Simulation summary

According to DFT (r2SCAN), MnCoPtAl (F-43m) has a N(E_F) with SOC of 0.21 per eV per atom and an atomization energy per atom with SOC of 4.85 eV/atom. At the r²SCAN+rVV10 level, La3CTe (Pnma) shows a first-neighbor distance r(La–C) of 2.47 angstrom and a first-neighbor distance r(La–Te) of 3.34 angstrom. According to r²SCAN+rVV10, Cs3Ag3Bi2 (R-3m) has a volume of 37.3 Å^3/atom. At the DFT (r2SCAN) level, Zr3Ag2Al7 (R-3m) shows a density of electronic states at ε_F of 0.32 per eV per atom. At the r²SCAN+U level, ZnMn2F6 (P4_2/mnm) shows a Mn quadrupolar coupling magnitude of 20.7 MHz and a highest ν_NQR(Mn) of 6.21 MHz. At the DFT (r2SCAN) level, LaNiAu2 (Cmcm) (remark: metallic, and in good metals electrons carry most of the heat) shows a bulk modulus divided by modulus of rigidity of 3.09, a longitudinal elastic wave velocity (v_l) of 3.57 km/s, a v_t of 1.70 km/s, an average sound velocity of 1.91 km/s, a θ_Debye of 210 K and a minimum lattice contribution to the thermal conductivity of 0.53 W m-1 K-1. According to r²SCAN+U+rVV10, Fe(NH3)3F3 (P21/c) has a net spin moment of 0.00 μB per atom. According to r²SCAN+rVV10, elpasolite Cs2NaErCl6 has a highest ν_NQR(Cl) of 3.36 MHz. According to DFT (r2SCAN), La2O2Se (lanthanum oxyselenide) (P-3m1) has a La-site V_zz of -1.75 ×10²¹ V/m², an EFG asymmetry (La) of 0.00, a La quadrupolar coupling magnitude of 8.71 MHz, a highest ν_NQR(La) of 1.87 MHz, an O-site V_zz of -1.35 ×10²¹ V/m² and an EFG asymmetry (O) of 0.00. At the DFT (r2SCAN) level, Hf2MnRu (P4/mmm) shows a Mn-site μ_spin magnitude (incl. SOC) of 2.83 Bohr magnetons. According to DFT (r2SCAN), LuAc2SbO7 (Imma) has an electron effective mass along [001] of 0.39 m_e, a b-axis electron effective mass of 0.43 m_e and an electron mass parallel to the a-axis of 0.49 m_e. At the r²SCAN+U level, Na4VO4 (P-1) shows a V-site V_zz of -6.14 ×10²¹ V/m², an EFG asymmetry (V) of 0.56, a V quadrupolar coupling magnitude of 7.72 MHz and a highest ν_NQR(V) of 1.60 MHz.